{"formula": "amorphous indium zinc oxide with an atomic In:Zn ratio of 1:2", "case": "O atom (bonded to 1 In and 3 Zn at 1.93 to 2.14 Å), defect-free, quenched sample 1", "xc": "DFT-r2SCAN", "remark": "such values missed their lab check; a learned potential made the glass", "quadrupole coupling C_Q of ¹⁷O [MHz]": -4.28, "field-gradient asymmetry η": 0.64}
{"formula": "amorphous indium gallium zinc oxide (In:Ga:Zn = 1:4:1 in atomic ratio) with interstitial oxygen", "case": "at a site where it rests at charge 0 as a peroxide ion, with O bonded to Ga at 1.85 Å, and O bonded to Ga at 1.87 Å, Ga at 2.26 Å", "xc": "DFT-r2SCAN", "remark": "a learned potential made the glass; not checked against measurements, and a related check on crystals missed; a single hole may be bound too weakly; one site in one model; includes a lasting rearrangement of the glass; a lower form of another sort isn't counted", "transition level below conduction band (0/-1) [eV]": 0.86, "transition level below conduction band (-1/-2) [eV]": 1.61, "transition level above valence band (0/-1) [eV]": 0.82, "transition level above valence band (-1/-2) [eV]": 0.07}
{"formula": "amorphous Ta2O5", "case": "one H2O molecule, at one cell's bottleneck, in a ring of 6 Ta and 6 O atoms, centred 2.34 Å from the nearest atom of the undisturbed glass, closest contact H to O 1.69 Å, at the transition state", "xc": "r²SCAN+rVV10", "remark": "a learned potential made the glass; for the intact gas, which may also react with the glass", "harmonic wavenumber of the guest with the glass held still (7th highest mode) [cm-1]": 300, "harmonic wavenumber of the guest with the glass held still (8th highest mode) [cm-1]": 260}
{"formula": "non-crystalline In–Ga–Zn oxide with [In]:[Ga]:[Zn] = 1:3:2", "case": "O atom (bonded to 1 In, 1 Ga and 1 Zn; 3.86 Å from the defect) at interstitial H (charge +1; as a hydroxyl; nearest metals Zn at 2.4 Å, In at 2.4 Å, Zn at 2.5 Å, Zn at 2.7 Å and Zn at 2.7 Å)", "xc": "DFT-r2SCAN", "remark": "not checked against measurements; a learned potential made the glass; without the cell's charged background, about 0.2 eV higher per unit of positive charge; with the core hole its sign may differ", "initial-state O 1s binding-energy shift (relative to its element's mean in the defect-free film) [eV]": -0.38, "initial-state O 1s binding-energy shift (relative to the same atom without the defect) [eV]": 0.13}
{"formula": "appearance of H⁺ from gaseous CHBr3 under electron impact (co-products: CBr3 + 2 e⁻)", "xc": "B2GP-PLYP-D3(BJ)//ωB97X-D3(BJ)", "remark": "this method's mean absolute error is over its lab check's limit", "thermochemical threshold energy at 0 K [eV]": 17.46}
{"formula": "SiF4 on amorphous Al2O3 (7.2 F per nm²)", "case": "coverage 0.90 per nm², reacted: split into SiF3 (on Al, F and O) and F (on Al), 1 Si-F bond opened", "xc": "rev-vdW-DF2//r²SCAN+rVV10", "remark": "not checked against measurements; one small patch, and a learned potential made the glass; the surface is metastable, as it has a lower form; other products may be lower", "reactive adsorption energy from the gas (negative if exothermic) [eV]": -1.20}
{"formula": "gas-phase reaction Sr(acnac)2 → Sr(acnac) + acnac", "case": "acnac: 4-methylamino-3-penten-2-onato", "xc": "CCSD(T)//PBE0-D3(BJ)", "remark": "not checked against measurements", "bond dissociation enthalpy at 298 K [kJ/mol]": 443.2}
{"formula": "diamond cubic Si", "sg": "No. 227", "case": "germanium–silicon complex (Ge_Si–Si_i), charge -1, spin 1/2, about Cs symmetry, nucleus: Si with 4 Si at 2.35 to 2.37 Å, 5.24 Å from the atom with the most spin, mean of 2 alike", "xc": "DFT-HSE06", "remark": "probably depends on the cell's size; sensitive to the k-mesh", "net spin on the atom (in its Voronoi cell) [electrons]": 0.018, "net s spin on the atom (in its PAW sphere) [electrons]": 0.001, "net p spin on the atom (in its PAW sphere) [electrons]": 0.004, "net d spin on the atom (in its PAW sphere) [electrons]": 0.001}
{"formula": "β-Si3N4", "case": "indium substitutional on silicon (InSi)", "xc": "r²SCAN with HSE06 band edges", "remark": "a further charge may be stable; this method missed its lab check", "highest stable charge [e]": 0.00}
{"formula": "hydroxylated (101) surface of α-cristobalite SiO2, 4.9 OH nm⁻², all single silanols", "case": "reaction Hf-O-H* + Hf(NMe2)4 → Hf-O-Hf(NMe2)3* + HNMe2 (next cycle's ligand exchange; following O-H* + HfCl4 → O-HfCl3* + HCl and then O-HfCl3* + H2O → O-HfCl2(OH)* + HCl and then O-HfCl2(OH)* + H2O → O-HfCl(OH)2* + HCl and then O-HfCl(OH)2* + H2O → O-Hf(OH)3* + HCl; the grafted Hf is bonded to one O and one OH of the surface), 1.63 nm² cell", "xc": "RPBE//r²SCAN+rVV10", "remark": "not checked against measurements", "adsorption energy before reaction (negative if bound) [eV]": 0.07, "reaction energy (from the separated reactants to the separated products, at the best site found) [eV]": -0.50}
{"formula": "free-standing (011) slab of monoclinic (P21/c) ZrO2 with 8 cation layers", "case": "bare", "xc": "HSE06 on r²SCAN+rVV10 geometries", "remark": "not checked against measurements", "surface energy (mean of both faces) [J/m²]": 1.5, "energy relative to the bulk monoclinic (P21/c) phase [meV per cation]": 439.8, "magnitude of the difference between its faces' vacuum levels [eV]": 0.00}
{"formula": "bixbyite In2O3", "case": "indium vacancy (VIn), charge 0, spin 1/2, on the In site with 6 O at a mean 2.19 Å, about C2 symmetry", "xc": "PBEsol on HSE06 geometries", "net spin on all the In atoms [electrons]": 0.00, "net spin on all the O atoms [electrons]": 1.00}
{"formula": "clean copper (111) surface", "case": "reaction [C6H6N]* + RuCp2 → C5H5* + [C6H6N]Ru(C5H5) (RuCp2 = bis(cyclopentadienyl)ruthenium) at a full inhibitor layer of aniline (bound by aniline → C6H6N* + ½ H2; 5.4 per nm²), less one molecule per cell,, 1.48 nm² cell, gas at 10 Pa", "xc": "transition-state theory on optB88-vdW//r²SCAN+rVV10", "remark": "not checked against measurements; a higher saddle may lie on the way; a lower path may exist; an inhibitor lifts off the surface, over an unknown barrier; from a constrained structure, not a true saddle; with estimated vibrations", "log10 of the net rate per site in s⁻¹, ignoring competing reactions (150 °C)": -39.5, "log10 of the net rate per site in s⁻¹, ignoring competing reactions (250 °C)": -31.9, "log10 of the net rate per site in s⁻¹, ignoring competing reactions (350 °C)": -26.7}
{"formula": "monoclinic HfO2", "sg": "P21/c", "case": "W on Hf's site next to interstitial O, in its lowest form at each charge", "xc": "DFT-r2SCAN", "remark": "not checked against measurements", "transition level above valence band (0/-1) [eV]": 2.71, "pressure coefficient of the transition level's height above the valence band (0/-1) [meV/GPa]": 10, "pressure coefficient of the transition level's depth below the conduction band (0/-1) [meV/GPa]": -5}
{"formula": "the gas-phase reaction B(OMe)3 + HF → BF(OMe)2 + MeOH", "xc": "transition-state theory on PBE0-D3(BJ)", "remark": "not checked against measurements; the barrier from the reactants' complex may be much higher", "log10 of the rate per molecule in s⁻¹ under 100 Pa of the co-reactant (200 °C)": -4.4, "log10 of the rate per molecule in s⁻¹ under 100 Pa of the co-reactant (300 °C)": -3.1, "log10 of the rate per molecule in s⁻¹ under 100 Pa of the co-reactant (400 °C)": -2.2}
{"formula": "subsurface interstitial N under the Al(111) surface", "case": "2.0 N atoms/nm², most stable site 2.15 to 4.3 Å deep", "xc": "rev-vdW-DF2", "vibrational frequency of N in the fixed host (lowest of three modes) [cm⁻¹]": 549, "vibrational frequency of N in the fixed host (middle of three modes) [cm⁻¹]": 551, "vibrational frequency of N in the fixed host (highest of three modes) [cm⁻¹]": 572}
{"formula": "the reaction Mo(N(CH3)2)* → Mo(CH3NCH2)* + H* on Si-terminated Mo3Si(110)", "xc": "r²SCAN+rVV10//rev-vdW-DF2", "remark": "this method puts whole depositions too far uphill", "reaction energy (each species adsorbed separately) [eV]": 0.39}
{"formula": "amorphous sp²-BN", "case": "one Ne atom, at one cell's bottleneck, in a ring of 9 B and 9 N atoms, centred 2.17 Å from the nearest atom of the undisturbed glass, closest contact Ne to N 2.36 Å", "xc": "r²SCAN+rVV10", "remark": "the glass is a bond-switching model", "length of the hop over the barrier [Å]": 5.0, "largest net move of an atom of the glass in the hop over the barrier [Å]": 0.1, "barrier of that single hop from its shallower side (at coarser settings) [eV]": 0.51, "barrier of that single hop from its deeper side (at coarser settings) [eV]": 0.55}
{"formula": "first transition state in the aqueous cleavage of the Si-Ge bond of Si(OSiH3)3-GeH3 (a cluster model of SiGe under its native oxide) by OH⁻", "case": "3 further explicit waters, etchant at 1 mol/L, associative path; at this point: Si-O forms", "xc": "B3LYP-D4/C-PCM", "Si-Ge distance (bond to the leaving group) [Å]": 2.368, "magnitude of the imaginary frequency [cm-1]": 78, "Si-O distance (forming bond) [Å]": 2.573, "angle between the forming bond and the bond to the leaving group [degrees]": 76}
{"formula": "HfO2:Zn (9.38 cat%) in the monoclinic P21/c phase with compensating V_O on 4.69% of sites", "case": "stress-free, one quasi-random Hf29Zn3O61 cell", "xc": "DFT-PBEsol", "remark": "not checked against measurements", "shortest edge of the pseudocubic cell [Å]": 5.113, "middle edge of the pseudocubic cell [Å]": 5.129, "longest edge of the pseudocubic cell [Å]": 5.274}
{"formula": "elementary step MoCl5* → MoCl4* + Cl* on H-covered Mo(110) with 10.7 preadsorbed H atoms per nm²", "case": "1.12 nm² cell", "xc": "optB88-vdW//rev-vdW-DF2", "remark": "the same calculation in rev-vdW-DF2 missed its lab check on clean surfaces' barriers; the layer rearranges into a higher form than its reference, and a lower one may exist; an adsorbed state may be short-lived; it may split as it lands; a ligand has nearly left the adsorbed molecule; the saddle has no imaginary mode on a rigid slab", "activation barrier from the adsorbed reactant [eV]": 0.02}
{"formula": "B2 C2 Y1", "sg": "No. 127", "case": "r2SCAN structure", "xc": "r²SCAN + Boltzmann transport with a constant mean free path", "remark": "not checked against measurements", "transverse orbital magnetoresistance Δρ/ρ (averaged over three axes, with field times mean free path at 100 T nm) [%]": 0.52, "transverse orbital magnetoresistance Δρ/ρ (averaged over three axes, with field times mean free path at 1000 T nm) [%]": 18, "longitudinal orbital magnetoresistance Δρ/ρ (averaged over three axes, with field times mean free path at 100 T nm) [%]": 0.20, "longitudinal orbital magnetoresistance Δρ/ρ (averaged over three axes, with field times mean free path at 1000 T nm) [%]": 7.9}
{"formula": "SiH3F adsorbed on Si-terminated TaSi2(10-12)", "xc": "r²SCAN+rVV10//rev-vdW-DF2", "remark": "the same calculation in rev-vdW-DF2 missed its lab check on binding energies; some starts fell apart, so it may be short-lived", "harmonic free energy of adsorption at 10 Pa (200 °C) [eV]": 0.12, "harmonic free energy of adsorption at 10 Pa (300 °C) [eV]": 0.38, "harmonic free energy of adsorption at 10 Pa (400 °C) [eV]": 0.63}
{"formula": "Sc substituting for Al paired with O substituting for N at the 180° domain wall on (10-10) in wurtzite AlN", "case": "the zigzag inversion boundary IDB*, charge +1, defect at (0.333, 0.667, 0) and (-0.333, 0.333, 0) of the non-polar parent's cell, one defect per 93 Å² of wall", "xc": "PBEsol on r²SCAN+rVV10 geometries", "remark": "not checked against measurements; uncorrected for its images' field, which can attract the wall", "binding energy to the wall (positive if they attract) [eV]": 0.206, "size of its energy difference between the two domains [eV]": 0.000}
{"formula": "non-polar orthorhombic (Pbcn) Hf0.75Zr0.25O2", "case": "stress-free, one quasi-random Hf24Zr8O64 cell", "xc": "r²SCAN+rVV10", "remark": "not checked against measurements", "energy relative to the polar Pca21 phase [meV per formula unit]": 77.3}
{"formula": "clean ruthenium (0001) surface", "case": "reaction HfCp2Cl2 → Hf(C5H5)2Cl* + Cl* (HfCp2Cl2 = dichlorobis(cyclopentadienyl)hafnium) at a full inhibitor layer of aniline (bound by aniline → C6H6N* + ½ H2; 1.9 per nm²), less one molecule per cell,, 1.57 nm² cell, gas at 10 Pa", "xc": "transition-state theory on rev-vdW-DF2//r²SCAN+rVV10", "remark": "not checked against measurements; an unconfirmed saddle; with estimated vibrations", "Arrhenius activation energy of the reaction from the adsorbed state (250 °C) [eV]": 0.09, "log10 of the rate constant of the reaction from the adsorbed state in s⁻¹ (250 °C)": 12.3, "log10 of the reverse rate constant in s⁻¹ (250 °C)": 8.3, "log10 of the reaction probability per collision (250 °C)": -2.2}
{"formula": "Ge (Fd-3m) with B on 1.85% of the Ge sites (8.1×10²⁰ cm⁻³)", "case": "periodic array of neutral dopants, at the undoped r2SCAN lattice, no spin-orbit coupling, conduction band edge taken at L", "xc": "DFT-r2SCAN", "remark": "not checked against measurements", "band velocity relative to the undoped band's (corrected for the array's band folding, at the Fermi surface)": 0.99, "spectral weight kept by the unfolded band (at the Fermi surface) [%]": 99, "share of the band on B (at the Fermi surface) [%]": 1.4, "share of the band on the replaced atom before doping (at the Fermi surface) [%]": 1.9}
{"formula": "clean platinum (111) surface", "case": "reaction RuCp2 → C10H9Ru* + H* (by C-H scission; RuCp2 = bis(cyclopentadienyl)ruthenium), 1.07 nm² cell", "xc": "r²SCAN+rVV10", "remark": "its electronic state is in doubt", "C-H distance at the transition state (a bond that the reaction breaks) [Å]": 1.55, "lower bound on the transition state's imaginary frequency [cm-1]": 801}
{"formula": "surface reaction Al(CH3)2Cl(a) → Al(CH3)Cl(a) + CH3(a) on Al-terminated θ-CuAl2(001) in the presence of preadsorbed Cu (21.9 atoms nm⁻²)", "case": "1.46 nm² cell", "xc": "harmonic transition-state theory on rev-vdW-DF2", "remark": "this method missed its lab check on clean surfaces' barriers; the surface itself rearranges; the layer rearranges into a lower form than its reference; an adsorbed state may be short-lived; it may split as it lands; the layer has a lower arrangement that the search missed; the barrier may be too high, as the path starts above the reactants' lowest state; counts from the reactant's rearranged layer; the top may be too high, as its layer is in a higher form than the reactant's; the layer is metastable; may be too fast, as any rise to the separated fragments isn't counted", "log10 of the forward rate constant in s⁻¹ (200 °C)": 5.6, "log10 of the forward rate constant in s⁻¹ (300 °C)": 7.0, "log10 of the forward rate constant in s⁻¹ (400 °C)": 7.9}
{"formula": "gaseous SnCl2", "case": "from the crystal with space group Pnma, 4 formula units per primitive cell", "xc": "rev-vdW-DF2", "dipole moment [D]": 3.26, "lowest harmonic wavenumber [cm-1]": 112}
{"formula": "reaction AlF2I⁺(g) → AlFI(g) + F⁺(g)", "xc": "ωB97M-V//ωB97X-D3(BJ)", "remark": "not checked against measurements", "dissociation energy at 0 K [eV]": 13.86}
{"formula": "low-density amorphous structure of InGaZnO4 at 5.24 grams per cubic centimetre", "case": "In atom (bonded to 6 O at 2.10 to 2.31 Å), defect-free, quenched sample 3", "xc": "HSE06 on r²SCAN geometries", "remark": "such values missed their lab check, which had only other elements; a learned potential made the glass", "quadrupole coupling C_Q of ¹¹⁵In [MHz]": -162}